Relaxed structures from a DFT study of these cases:
- an O vacancy with added H near the interface of amorphous Al2O3 on amorphous SiO2
- an O vacancy near the interface of amorphous Al2O3 on amorphous SiO2

They can include metastable forms and reference structures, such as a clean host or a free molecule. Learned potentials proposed many of the starting structures, and made any amorphous part.

A periodic cell (Al52O147Si35, charge +1, net moment 1 μB), relaxed in r2SCAN:
234
Lattice="11 0 0 0 11 0 0 0 24.3453" pbc="T T T"
Al 2.565 2.858 0.107
Al 2.478 8.309 0.084
Al 5.392 0.932 0.163
O 2.908 6.302 0.164
Si 7.234 7.437 0.346
O 1.116 1.904 0.403
Si 8.986 5.138 0.421
O 4.273 8.664 0.391
O 4.101 2.081 0.539
Al 6.053 4.837 0.52
O 2.414 10.219 0.713
Al 0.934 0.166 0.822
Al 10.591 2.79 0.841
O 9.47 1.534 1.098
O 7.7 4.318 1.071
O 6.156 6.531 1.228
Al 9.962 7.695 1.177
O 8.228 8.272 1.365
O 2.685 3.72 1.71
O 9.632 5.989 1.689
Al 3.87 9.921 1.68
O 5.172 0.085 1.756
O 2.079 7.931 1.776
Al 2.499 6.227 1.934
O 5.482 4.022 1.952
Al 4.193 2.92 2.196
Al 8.479 1.205 2.438
O 0.015 3.537 2.393
O 10.789 8.424 2.469
O 0.72 10.842 2.604
O 7.492 10.795 2.804
Al 7.122 4.009 2.867
Al 1.429 9.154 2.938
O 1.27 5.528 3.031
Al 5.586 6.662 2.999
O 7.09 2.205 3.131
Al 10.392 5.104 3.064
O 3.829 6.356 3.15
Al 7.626 9.058 3.051
Al 1.619 3.694 3.169
Al 5.908 0.734 3.3
O 6.102 8.269 3.271
O 3.195 9.693 3.304
O 4.419 1.87 3.606
O 8.792 4.236 3.566
O 9.612 1.5 3.781
Al 0.262 0.929 3.909
O 6.397 5.342 3.903
O 1.571 2.079 4.037
Al 10.329 8.041 4.121
O 8.836 8.809 4.229
O 3.029 3.984 4.274
O 10.093 6.332 4.343
Al 3.143 5.683 4.707
O 0.952 8.639 4.684
O 5.512 10.686 4.734
Al 9.078 2.894 4.797
Al 3.882 9.978 4.908
Al 3.166 2.208 4.951
O 10.501 3.753 5.377
Al 8.993 5.521 5.447
O 10.993 0.175 5.533
O 2.909 0.349 5.589
O 7.821 4.091 5.821
Al 6.387 5.355 5.795
O 4.58 5.689 5.809
O 7.654 6.701 5.808
O 1.968 6.327 5.909
O 3.613 8.481 5.888
O 8.627 1.791 6.155
Al 1.854 8.1 6.161
Al 9.336 0.184 6.265
O 8.005 10.037 6.282
Al 6.396 10.811 6.289
Al 1.452 0.114 6.567
O 3.33 2.938 6.6
O 6.122 1.393 6.848
Al 7.36 8.182 6.815
Al 7.227 2.724 6.963
Al 10.775 4.112 7.038
O 9.865 5.636 6.996
O 5.846 9.281 7.086
O 5.876 4.107 7.24
Al 4.154 4.48 7.159
Al 4.446 7.588 7.371
O 1.497 9.559 7.41
O 1.39 4.316 7.643
O 1.227 1.476 7.669
O 6.147 6.963 7.731
O 9.801 0.081 8.001
Al 1.743 6.04 8.024
O 3.601 6.049 8.133
O 8.683 8.213 8.118
Al 2.36 2.857 8.181
O 10.032 3.113 8.354
Al 9.531 6.661 8.395
Al 10.718 1.488 8.626
O 3.89 8.79 8.62
O 7.451 3.002 8.763
O 0.21 6.746 8.813
O 3.915 3.672 8.879
Al 5.559 9.602 8.877
Al 8.809 9.848 8.918
Al 2.262 9.293 9.039
O 7.193 10.486 9.045
Al 5.759 3.578 9.139
O 8.315 5.611 9.15
O 4.946 0.155 9.532
Al 8.813 3.887 9.512
Al 6.73 6.54 9.476
O 1.718 2.662 9.874
O 5.61 5.188 9.877
O 1.902 5.435 9.932
O 6.052 8.236 9.923
Al 3.768 5.258 10.077
O 2.345 10.757 10.063
Al 6.611 0.738 10.236
O 10.886 0.969 10.301
O 1.805 8.095 10.463
O 9.456 9.848 10.54
Al 0.583 6.668 10.575
O 5.835 2.477 10.671
O 8.277 1.188 10.789
O 10.124 4.138 10.821
Al 1.62 1.215 10.914
O 9.954 7.182 11.012
Al 4.038 10.807 10.994
Si 9.585 0.324 11.142
Al 1.387 3.989 11.102
O 4.071 6.747 11.252
O 7.271 6.804 11.324
O 7.785 3.873 11.538
O 3.207 4.088 11.542
Al 5.666 7.798 11.586
Si 2.976 7.928 11.619
O 3.994 9.158 11.624
O 5.857 10.995 11.755
O 3.122 0.919 12.058
Si 6.427 3.121 12.077
Si 8.73 7.052 12.054
Si 9.243 4.266 12.22
O 0.939 5.519 12.162
O 0.954 2.431 12.255
O 10.114 0.575 12.664
O 5.407 4.155 12.82
O 9.07 5.691 12.91
O 2.203 7.618 12.997
O 6.788 1.955 13.145
Si 3.791 4.074 13.064
O 8.569 8.274 13.103
O 5.933 8.258 13.209
Si 6.232 0.424 13.287
Si 10.732 1.961 13.278
O 9.677 3.179 13.303
Si 1.686 6.147 13.497
Si 3.402 1.13 13.683
O 3.447 2.728 13.9
O 3.01 5.261 13.858
Si 7.258 8.751 13.956
O 7.257 10.404 13.988
O 4.815 0.466 14.072
O 2.266 0.344 14.489
O 0.634 6.311 14.681
O 0.13 1.702 14.806
O 7.333 8.121 15.427
Si 1.118 0.684 15.591
O 0.364 10.37 16.095
Si 0.021 6.532 16.169
O 10.443 8.027 16.392
O 9.816 5.488 16.457
O 1.806 1.386 16.836
Si 6.977 7.996 16.992
O 1.225 6.292 17.2
O 5.501 7.367 17.219
Si 10.783 9.371 17.231
O 7.099 9.534 17.56
O 8.246 1.276 17.694
O 1.762 3.777 17.678
O 7.895 6.839 17.656
Si 8.9 5.586 17.808
O 3.282 8.353 17.912
O 8.231 4.096 18.013
O 9.537 10.039 17.995
Si 1.909 2.261 18.171
Si 1.953 5.281 18.215
O 3.514 5.72 18.183
Si 8.08 10.69 18.2
Si 4.307 7.144 18.262
O 0.801 9.015 18.421
Si 8.081 2.61 18.675
O 3.358 2.04 18.86
O 9.852 6.065 19.028
Si 2.294 9.035 18.988
O 2.715 10.555 19.225
O 0.807 1.756 19.272
O 6.604 2.368 19.327
O 1.245 5.304 19.68
O 7.488 10.898 19.711
O 4.788 7.248 19.823
Si 3.425 0.814 19.923
O 9.143 2.526 19.919
O 4.937 0.436 20.212
Si 6.43 1.025 20.244
Si 10.806 5.76 20.299
O 2.446 8.185 20.359
Si 0.884 1.385 20.87
Si 3.747 7.507 21.05
O 2.483 1.224 21.206
O 9.918 4.728 21.168
O 0.09 0.068 21.349
Si 9.677 3.165 21.321
O 0.134 6.906 21.346
O 0.142 2.562 21.692
O 6.648 1.408 21.772
O 3.366 6.171 21.868
O 4.457 8.517 22.09
O 9.977 8.96 22.202
O 8.617 2.874 22.513
Si 0.118 7.876 22.618
Si 10.18 10.505 22.59
O 8.761 0.26 22.724
Si 7.787 1.529 22.902
O 1.612 8.396 22.96
O 2.583 4.011 23.208
Si 3.473 5.343 23.248
Si 5.142 9.121 23.388
O 5.14 10.695 23.358
O 5.027 4.965 23.535
O 6.592 8.426 23.63
O 8.104 6.268 23.934
O 10.625 7.249 24.03
O 10.869 10.484 24.04
O 10.108 4.173 24.229
O 6.951 1.648 24.287

A periodic cell (Al52HO147Si35, charge +3), relaxed in r2SCAN:
235
Lattice="11 0 0 0 11 0 0 0 24.3453" pbc="T T T"
Al 2.574 2.946 0.146
Al 2.475 8.148 0.102
Al 5.401 1.018 0.15
O 2.985 6.277 0.179
Si 7.196 7.514 0.409
O 4.204 8.726 0.361
O 1.146 1.997 0.497
Si 8.997 5.213 0.47
O 4.096 2.157 0.598
Al 6.102 4.918 0.561
Al 0.837 0.256 0.854
Al 10.61 2.877 0.893
O 2.241 10.153 0.91
Al 9.952 7.751 1.126
O 9.55 1.571 1.173
O 7.729 4.386 1.155
O 6.131 6.61 1.316
O 8.22 8.324 1.419
Al 3.854 10.007 1.612
O 5.179 0.145 1.744
O 9.67 6.063 1.74
O 2.713 3.882 1.785
O 2.049 7.799 1.789
O 5.502 4.099 1.995
Al 2.574 6.129 1.973
Al 4.219 2.995 2.219
O 0.061 3.674 2.438
O 10.787 8.527 2.38
Al 8.497 1.253 2.469
O 0.653 10.924 2.638
Al 1.476 9.245 2.725
O 7.499 10.845 2.833
Al 7.116 4.075 2.926
Al 10.379 5.178 3.141
Al 5.6 6.699 3.102
Al 7.666 9.107 3.094
O 7.104 2.26 3.179
O 3.853 6.382 3.229
O 3.243 9.699 3.243
Al 5.914 0.782 3.29
Al 1.634 3.734 3.277
O 1.398 5.582 3.313
O 6.19 8.27 3.465
O 4.407 1.917 3.616
O 8.784 4.316 3.623
O 9.61 1.573 3.834
Al 0.24 0.961 3.953
O 6.352 5.35 4.027
Al 10.372 8.114 4.034
O 1.552 2.113 4.103
O 8.911 8.92 4.266
O 3.025 4.007 4.438
O 10.141 6.416 4.423
O 0.989 8.707 4.565
Al 3 5.747 4.714
O 5.517 10.746 4.735
Al 9.026 2.951 4.822
Al 3.913 9.972 4.835
Al 3.166 2.181 4.972
O 10.427 3.851 5.431
O 10.97 0.169 5.569
O 2.888 0.281 5.577
Al 9.093 5.541 5.562
O 7.753 6.74 5.808
O 3.61 8.462 5.786
O 7.843 4.144 5.92
Al 6.404 5.423 5.894
O 4.466 5.822 5.911
Al 1.862 8.235 5.992
O 8.577 1.8 6.156
O 1.89 6.491 6.202
Al 9.31 0.212 6.264
O 7.993 10.026 6.329
Al 6.367 10.83 6.3
Al 1.443 0.041 6.562
O 3.334 2.818 6.642
Al 7.295 8.219 6.659
O 6.097 1.382 6.926
Al 7.191 2.732 6.958
O 5.818 9.259 7.021
Al 10.71 4.042 7.114
Al 4.091 4.403 7.135
O 5.812 4.092 7.198
O 9.915 5.63 7.182
Al 4.385 7.389 7.219
H 9.608 8.465 7.403
O 1.465 9.408 7.379
O 1.371 4.18 7.602
O 6.154 6.884 7.612
O 1.241 1.349 7.714
O 9.789 0.073 8.018
Al 1.703 5.87 8.001
O 8.913 8.251 8.054
Al 2.357 2.736 8.199
O 3.515 5.978 8.189
O 9.997 3.025 8.402
O 3.81 8.645 8.486
Al 10.758 1.442 8.703
O 7.392 2.972 8.749
Al 9.644 6.579 8.701
O 0.404 6.916 8.712
Al 5.468 9.495 8.804
O 3.868 3.595 8.882
Al 8.785 9.958 8.992
O 7.129 10.378 9.032
Al 5.696 3.494 9.12
O 8.26 5.54 9.131
Al 2.267 9.256 9.058
Al 6.659 6.429 9.406
O 4.892 0.05 9.49
Al 8.742 3.799 9.547
O 5.553 5.11 9.838
O 5.993 8.119 9.815
O 1.643 2.58 9.872
O 1.807 5.322 9.89
Al 3.712 5.181 10.073
O 2.332 10.706 10.06
Al 6.557 0.667 10.196
O 10.88 0.861 10.36
Al 0.668 6.644 10.542
O 1.828 8.068 10.491
O 5.806 2.404 10.64
O 9.425 9.784 10.593
O 8.263 1.106 10.698
O 9.869 7.027 10.666
O 10.135 4.069 10.806
Al 1.607 1.156 10.963
Al 4.038 10.761 11.002
Al 1.305 3.926 11.105
Si 9.554 0.276 11.197
O 4.043 6.673 11.238
O 7.239 6.739 11.224
O 7.789 3.802 11.488
O 3.141 4.036 11.522
Al 5.649 7.744 11.52
Si 2.998 7.88 11.649
O 4.038 9.087 11.567
O 5.828 10.959 11.72
Si 8.702 7.001 11.898
Si 6.404 3.066 12.041
O 3.098 0.848 12.07
O 0.93 5.582 12.12
Si 9.242 4.215 12.198
O 0.915 2.391 12.272
O 10.028 0.574 12.714
O 5.38 4.114 12.746
O 9.113 5.691 12.773
O 8.605 8.232 12.933
Si 3.763 4.03 13.038
O 2.238 7.616 13.032
O 6.787 1.906 13.098
O 5.984 8.198 13.127
Si 6.233 0.373 13.259
Si 10.702 1.939 13.327
O 9.662 3.178 13.322
Si 1.675 6.147 13.505
Si 3.403 1.081 13.703
O 2.978 5.217 13.823
O 3.462 2.682 13.874
Si 7.313 8.695 13.871
O 7.298 10.35 13.881
O 4.824 0.408 14.051
O 2.257 0.321 14.507
O 0.599 6.312 14.652
O 0.123 1.678 14.835
O 7.405 8.085 15.341
Si 1.128 0.675 15.637
O 0.387 10.366 16.146
Si 0.021 6.537 16.167
O 9.831 5.476 16.437
O 10.441 8.031 16.392
O 1.838 1.421 16.835
Si 7.021 7.999 16.923
O 1.261 6.308 17.149
O 5.526 7.414 17.146
Si 10.797 9.351 17.27
O 7.161 9.544 17.462
O 7.908 6.831 17.604
O 8.281 1.272 17.69
O 1.813 3.813 17.659
Si 8.904 5.573 17.783
O 3.324 8.401 17.909
O 8.232 4.089 17.987
O 9.566 10.029 18.047
O 3.553 5.767 18.144
Si 1.938 2.303 18.172
Si 1.996 5.321 18.185
Si 4.354 7.186 18.22
Si 8.103 10.686 18.187
O 0.822 8.955 18.439
Si 8.089 2.608 18.664
O 3.377 2.06 18.87
O 9.858 6.057 18.999
Si 2.319 9.046 18.992
O 2.68 10.585 19.214
O 0.815 1.827 19.262
O 6.607 2.353 19.302
O 1.282 5.365 19.647
O 7.462 10.876 19.68
O 4.852 7.273 19.782
Si 3.419 0.824 19.922
O 9.141 2.55 19.918
O 4.926 0.425 20.215
Si 6.42 1.015 20.22
Si 10.831 5.788 20.263
O 2.507 8.207 20.368
Si 0.879 1.404 20.846
Si 3.827 7.532 21.016
O 2.472 1.234 21.204
O 9.985 4.747 21.161
O 0.069 0.071 21.262
Si 9.689 3.193 21.311
O 0.128 6.964 21.292
O 0.129 2.546 21.714
O 6.639 1.413 21.753
O 3.46 6.208 21.872
O 4.531 8.556 22.054
O 9.969 8.995 22.224
O 8.609 2.932 22.5
Si 10.182 10.556 22.535
Si 0.096 7.885 22.595
O 8.766 0.312 22.698
Si 7.787 1.577 22.862
O 1.589 8.363 23.009
O 2.642 4.04 23.207
Si 3.558 5.354 23.229
Si 5.112 9.191 23.377
O 5.039 10.768 23.39
O 5.102 4.979 23.556
O 6.564 8.533 23.721
O 8.044 6.316 24.013
O 10.552 7.217 23.982
O 10.897 10.599 23.969
O 6.973 1.693 24.273
O 10.1 4.232 24.272

A periodic cell (Al52HO147Si35, charge +3), relaxed in r2SCAN:
235
Lattice="11 0 0 0 11 0 0 0 24.3453" pbc="T T T"
Al 5.375 0.992 0.14
Al 2.548 2.924 0.136
Al 2.453 8.11 0.088
O 2.961 6.252 0.165
Si 7.19 7.446 0.308
O 4.177 8.706 0.348
Si 8.995 5.168 0.425
O 1.134 1.966 0.501
Al 6.072 4.836 0.485
O 4.064 2.127 0.587
Al 0.807 0.238 0.872
Al 10.607 2.849 0.901
O 2.208 10.127 0.949
O 7.707 4.342 1.067
Al 9.962 7.695 1.096
O 9.556 1.54 1.2
O 6.126 6.537 1.208
O 8.214 8.277 1.323
Al 3.837 9.963 1.625
O 5.152 0.114 1.732
O 9.644 6.02 1.713
O 2.693 3.877 1.776
O 2.005 7.77 1.776
O 5.485 4.052 1.939
Al 2.528 6.093 1.962
Al 4.191 2.97 2.207
O 0.061 3.638 2.439
O 10.736 8.508 2.377
Al 8.495 1.241 2.49
Al 1.458 9.236 2.709
O 0.617 10.905 2.66
Al 7.11 4.02 2.846
O 7.496 10.817 2.774
Al 7.573 9.08 2.874
Al 5.564 6.657 2.985
O 7.067 2.215 3.135
Al 10.334 5.129 3.14
O 3.825 6.355 3.2
O 6.118 8.258 3.247
Al 5.89 0.76 3.269
Al 1.624 3.734 3.285
O 1.346 5.572 3.308
O 3.216 9.666 3.26
O 8.772 4.21 3.507
O 4.39 1.9 3.607
O 9.584 1.541 3.889
O 6.352 5.337 3.919
Al 0.243 0.964 3.971
Al 10.375 8.072 4.022
O 1.552 2.118 4.114
O 8.823 8.871 4.137
O 3.026 4.012 4.424
O 10.016 6.412 4.385
O 0.952 8.684 4.576
Al 3.005 5.749 4.726
O 5.527 10.681 4.687
Al 9.05 2.989 4.821
Al 3.912 9.967 4.842
Al 3.173 2.189 4.984
H 8.537 9.467 4.951
O 10.417 3.967 5.402
O 0.034 0.197 5.592
O 2.922 0.299 5.588
Al 9.062 5.571 5.624
O 7.817 4.148 5.819
Al 6.359 5.339 5.76
O 3.628 8.468 5.816
O 4.491 5.811 5.896
O 7.645 6.695 5.851
Al 1.863 8.246 6.009
O 8.168 10.241 6.001
O 1.894 6.497 6.188
Al 6.489 10.795 6.192
O 8.768 1.98 6.296
Al 9.426 0.375 6.362
Al 1.492 0.066 6.599
O 3.339 2.846 6.65
O 6.219 1.378 6.746
Al 7.232 2.762 6.966
Al 7.28 7.95 7.022
O 6.035 9.263 7.042
Al 10.686 4.058 7.123
O 5.833 4.093 7.175
Al 4.114 4.419 7.161
O 9.869 5.641 7.209
Al 4.378 7.39 7.28
O 1.531 9.432 7.392
O 1.356 4.197 7.596
O 1.256 1.376 7.738
O 6.07 6.861 7.79
Al 1.68 5.881 8.022
O 9.828 0.081 8.077
Al 2.357 2.772 8.214
O 3.496 6.001 8.183
O 8.676 8.202 8.167
O 10.034 3.06 8.464
O 3.896 8.712 8.487
Al 9.591 6.703 8.677
O 0.379 6.927 8.72
Al 10.784 1.464 8.762
O 7.402 3.006 8.76
Al 5.573 9.563 8.816
O 3.886 3.624 8.891
Al 8.823 9.845 8.976
O 7.212 10.48 9.011
Al 2.337 9.299 9.065
Al 5.717 3.531 9.167
O 8.277 5.566 9.2
O 4.962 0.104 9.503
Al 6.685 6.461 9.538
Al 8.764 3.834 9.586
O 1.649 2.612 9.887
O 5.553 5.131 9.895
O 1.813 5.351 9.898
O 6.052 8.216 9.895
Al 3.714 5.211 10.114
O 2.396 10.753 10.057
Al 6.636 0.712 10.218
O 10.93 0.853 10.4
Al 0.656 6.682 10.541
O 1.855 8.1 10.47
O 9.416 9.808 10.616
O 8.313 1.183 10.749
O 5.837 2.439 10.672
O 9.88 7.084 10.725
O 10.164 4.095 10.854
Al 1.645 1.186 10.984
Al 4.093 10.807 11.008
Al 1.289 3.958 11.123
Si 9.576 0.292 11.213
O 4.055 6.721 11.252
O 7.234 6.77 11.313
O 7.807 3.846 11.526
O 3.142 4.066 11.541
Al 5.654 7.836 11.576
O 4.046 9.134 11.594
Si 3.003 7.923 11.653
O 5.88 10.99 11.741
Si 8.721 7.04 11.948
O 3.14 0.889 12.077
Si 6.424 3.104 12.076
O 0.943 5.616 12.126
Si 9.262 4.249 12.239
O 0.935 2.415 12.293
O 10.05 0.588 12.737
O 5.384 4.143 12.774
O 9.134 5.724 12.818
O 2.231 7.656 13.03
O 8.613 8.27 12.986
O 6.806 1.948 13.135
Si 3.767 4.061 13.058
O 5.982 8.268 13.187
Si 6.262 0.41 13.287
Si 10.717 1.958 13.342
O 9.681 3.2 13.355
Si 1.681 6.182 13.507
Si 3.423 1.112 13.714
O 2.986 5.257 13.835
O 3.463 2.714 13.897
Si 7.326 8.741 13.917
O 7.32 10.396 13.936
O 4.845 0.444 14.066
O 2.275 0.338 14.503
O 0.605 6.329 14.658
O 0.146 1.702 14.851
O 7.416 8.109 15.38
Si 1.139 0.676 15.63
O 0.382 10.363 16.115
Si 0.005 6.537 16.164
O 9.806 5.484 16.428
O 10.427 8.031 16.387
O 1.848 1.387 16.853
Si 7.008 7.999 16.95
O 1.23 6.292 17.163
O 5.516 7.394 17.152
Si 10.782 9.362 17.245
O 7.127 9.54 17.504
O 7.9 6.837 17.636
O 8.254 1.275 17.689
O 1.772 3.786 17.668
Si 8.888 5.568 17.781
O 3.298 8.368 17.888
O 8.205 4.087 17.974
O 9.549 10.042 18.016
O 3.534 5.736 18.124
Si 1.917 2.278 18.183
Si 1.974 5.296 18.183
Si 4.33 7.158 18.207
Si 8.085 10.69 18.19
O 0.803 8.976 18.42
Si 8.066 2.611 18.66
O 3.353 2.06 18.899
O 9.849 6.014 19.004
Si 2.302 9.035 18.966
O 2.696 10.565 19.194
O 0.793 1.78 19.266
O 6.588 2.357 19.308
O 1.282 5.347 19.656
O 7.466 10.887 19.694
O 4.812 7.245 19.775
Si 3.406 0.804 19.926
O 9.124 2.564 19.913
O 4.918 0.418 20.219
Si 6.408 1.016 20.222
Si 10.828 5.767 20.264
O 2.468 8.193 20.344
Si 0.855 1.357 20.849
Si 3.779 7.513 20.999
O 2.447 1.181 21.21
O 10.004 4.73 21.189
O 0.04 0.027 21.274
Si 9.681 3.178 21.313
O 0.113 6.968 21.27
O 0.107 2.502 21.715
O 6.621 1.413 21.756
O 3.402 6.192 21.857
O 4.478 8.537 22.039
O 9.934 8.961 22.268
O 8.596 2.919 22.503
Si 0.097 7.869 22.584
Si 10.153 10.528 22.554
O 8.742 0.295 22.716
Si 7.768 1.567 22.865
O 1.585 8.371 22.989
O 2.587 4.019 23.197
Si 3.512 5.326 23.202
Si 5.08 9.165 23.355
O 5.035 10.741 23.376
O 5.056 4.926 23.495
O 6.533 8.484 23.659
O 8.087 6.283 23.932
O 10.608 7.162 23.975
O 10.874 10.572 23.986
O 6.943 1.686 24.271
O 10.117 4.191 24.26

A periodic cell (Al52HO147Si35, charge +3), relaxed in r2SCAN:
235
Lattice="11 0 0 0 11 0 0 0 24.3453" pbc="T T T"
Al 2.566 2.918 0.149
Al 2.445 8.127 0.092
Al 5.397 1.001 0.162
O 2.958 6.264 0.184
Si 7.158 7.451 0.294
O 4.171 8.715 0.349
O 1.131 1.969 0.473
Al 6.074 4.851 0.546
Si 8.977 5.191 0.454
O 4.096 2.14 0.612
Al 0.804 0.248 0.868
Al 10.604 2.857 0.878
O 2.22 10.153 0.94
O 7.709 4.364 1.142
Al 9.931 7.751 1.089
O 9.546 1.55 1.163
O 6.117 6.561 1.238
O 8.176 8.323 1.275
Al 3.849 9.983 1.622
O 9.626 6.066 1.731
O 5.187 0.115 1.754
O 2.692 3.848 1.784
O 1.98 7.795 1.778
O 5.479 4.103 2.022
Al 2.518 6.125 1.972
Al 4.199 2.985 2.237
O 0.042 3.629 2.429
O 10.711 8.578 2.368
Al 8.496 1.276 2.47
Al 1.461 9.27 2.706
O 0.629 10.934 2.658
Al 7.532 9.1 2.843
O 7.536 10.834 2.823
Al 7.105 4.075 2.936
Al 5.554 6.671 3.024
Al 10.354 5.138 3.114
O 7.074 2.244 3.159
O 3.811 6.369 3.214
O 6.075 8.294 3.249
O 3.216 9.688 3.249
Al 5.899 0.778 3.304
Al 1.615 3.73 3.274
O 1.327 5.564 3.254
O 4.392 1.903 3.628
O 8.778 4.262 3.596
O 9.598 1.576 3.843
Al 0.23 0.97 3.981
O 6.379 5.412 4.012
Al 10.411 8.028 3.987
O 1.537 2.123 4.126
O 8.715 8.54 4.062
O 3.009 4.017 4.423
O 10.136 6.371 4.413
H 8.246 7.857 4.632
O 0.954 8.688 4.559
Al 3.029 5.748 4.749
O 5.519 10.69 4.708
Al 9.049 2.957 4.845
Al 3.894 9.978 4.838
Al 3.154 2.189 4.991
O 10.422 3.886 5.456
O 10.962 0.163 5.585
O 2.879 0.292 5.577
Al 9.132 5.532 5.617
O 7.819 6.845 5.765
O 3.614 8.47 5.79
O 7.842 4.2 5.93
Al 6.409 5.476 5.926
O 4.487 5.812 5.904
Al 1.857 8.237 6.002
O 8.639 1.845 6.205
O 1.897 6.487 6.174
O 8.068 9.999 6.203
Al 6.428 10.76 6.249
Al 9.325 0.229 6.355
Al 1.442 0.051 6.585
O 3.336 2.836 6.651
O 6.162 1.339 6.819
Al 7.421 8.18 6.914
Al 7.193 2.732 6.967
O 5.901 9.217 7.06
O 5.819 4.065 7.204
Al 10.719 4.053 7.152
Al 4.108 4.415 7.161
O 9.933 5.648 7.203
Al 4.432 7.432 7.242
O 1.5 9.421 7.378
O 1.385 4.198 7.612
O 6.194 6.797 7.576
O 1.235 1.367 7.725
Al 1.712 5.89 8.017
O 9.79 0.049 8.074
Al 2.361 2.755 8.218
O 3.53 6.015 8.178
O 8.694 8.188 8.224
O 10.016 3.025 8.429
O 3.848 8.694 8.482
Al 10.752 1.429 8.729
Al 9.626 6.694 8.671
O 0.418 6.942 8.715
O 7.402 2.966 8.758
Al 5.518 9.54 8.825
O 3.881 3.623 8.893
Al 8.809 9.824 9.015
O 7.177 10.417 9.043
Al 5.717 3.518 9.146
Al 2.297 9.277 9.063
O 8.312 5.53 9.155
Al 6.732 6.437 9.424
O 4.931 0.094 9.495
Al 8.764 3.806 9.567
O 5.579 5.139 9.844
O 5.997 8.111 9.786
O 1.665 2.598 9.888
O 1.832 5.346 9.893
Al 3.733 5.207 10.09
O 2.366 10.736 10.054
Al 6.611 0.699 10.206
O 10.908 0.861 10.384
Al 0.679 6.669 10.537
O 1.856 8.089 10.489
O 9.42 9.8 10.644
O 8.294 1.161 10.737
O 5.826 2.433 10.662
O 9.907 7.065 10.704
O 10.167 4.075 10.832
Al 1.627 1.173 10.975
Al 4.07 10.793 11.001
Al 1.315 3.947 11.116
Si 9.567 0.294 11.215
O 4.064 6.695 11.246
O 7.276 6.779 11.226
O 7.811 3.827 11.508
O 3.161 4.059 11.532
Al 5.673 7.761 11.505
O 4.062 9.113 11.554
Si 3.021 7.906 11.652
O 5.858 10.985 11.726
Si 8.739 7.031 11.914
O 3.118 0.864 12.078
Si 6.427 3.089 12.063
O 0.957 5.602 12.123
Si 9.266 4.238 12.215
O 0.938 2.41 12.287
O 10.047 0.596 12.734
O 5.4 4.138 12.764
O 9.132 5.713 12.789
Si 3.782 4.051 13.048
O 2.26 7.639 13.036
O 8.622 8.247 12.967
O 6.802 1.929 13.122
O 5.996 8.221 13.114
Si 6.252 0.393 13.269
Si 10.72 1.963 13.338
O 9.684 3.204 13.345
Si 1.697 6.167 13.505
Si 3.42 1.099 13.709
O 2.998 5.238 13.834
O 3.48 2.701 13.883
Si 7.317 8.71 13.876
O 7.307 10.365 13.901
O 4.839 0.423 14.057
O 2.276 0.339 14.517
O 0.619 6.318 14.654
O 0.147 1.706 14.848
O 7.38 8.091 15.347
Si 1.131 0.675 15.632
O 0.368 10.358 16.101
Si 0.014 6.527 16.158
O 9.818 5.469 16.423
O 10.431 8.02 16.379
O 1.823 1.374 16.87
Si 7.002 7.991 16.925
O 1.237 6.285 17.161
O 5.512 7.394 17.158
Si 10.78 9.355 17.234
O 7.133 9.533 17.477
O 7.898 6.825 17.6
O 8.255 1.268 17.686
O 1.801 3.782 17.675
Si 8.891 5.564 17.769
O 3.309 8.392 17.902
O 8.217 4.08 17.981
O 9.549 10.031 18.011
O 3.533 5.752 18.149
Si 1.925 2.273 18.192
Si 1.978 5.296 18.19
Si 4.332 7.173 18.221
Si 8.085 10.68 18.179
O 0.805 8.977 18.408
Si 8.072 2.602 18.661
O 3.365 2.033 18.892
O 9.845 6.036 18.991
Si 2.293 9.029 18.98
O 0.807 1.795 19.291
O 6.596 2.348 19.314
O 2.675 10.551 19.265
O 1.266 5.337 19.655
O 7.462 10.871 19.682
O 4.817 7.263 19.79
Si 3.413 0.802 19.948
O 9.129 2.541 19.916
O 4.924 0.411 20.232
Si 6.416 1.005 20.224
Si 10.813 5.768 20.255
O 2.441 8.145 20.334
Si 0.876 1.386 20.877
Si 3.77 7.515 21.005
O 2.471 1.224 21.233
O 9.968 4.735 21.163
O 0.082 0.052 21.325
Si 9.676 3.18 21.309
O 0.103 6.952 21.279
O 0.112 2.534 21.725
O 6.636 1.396 21.761
O 3.437 6.197 21.887
O 4.419 8.591 22.028
O 9.939 8.973 22.235
O 8.599 2.922 22.505
Si 0.08 7.867 22.582
Si 10.165 10.527 22.57
O 8.759 0.301 22.726
Si 7.78 1.568 22.87
O 1.569 8.359 22.996
O 2.6 4.023 23.217
Si 3.524 5.33 23.233
Si 5.058 9.176 23.345
O 5.04 10.752 23.401
O 5.061 4.922 23.553
O 6.496 8.452 23.612
O 8.046 6.268 23.944
O 10.56 7.184 23.974
O 10.852 10.524 24.025
O 6.961 1.692 24.281
O 10.097 4.221 24.274
